Calculations on W_Ga in wurtzite GaN [P6₃mc, #186] (μ_tot(q = +3) = 0 μB, μ_tot(q = +2) = 1 μB) with HSE06 (remark: such energies were too low in their lab check) yield a vertical PL energy, conduction band electron captured by the defect at q = +3 of 1.11 eV, a Franck-Condon photoionization energy for electron release from charge +2 of 2.40 eV, a classical (Franck-Condon) emission energy for radiative hole capture at charge +2 of 0.81 eV and an E_opt (vertical), hole photoionization to the valence band from charge +3 of 2.10 eV.